First-principles data

At the HSE06 level, MgSSe2TeZn3 in No. 6 (remark: doubtful: it includes the strain energy of another functional's geometry) shows an energy of mixing ΔE_mix (reference states: MgZn3Se3Te and MgZn3S3Te, both in space group Amm2) of 8.153 meV/atom.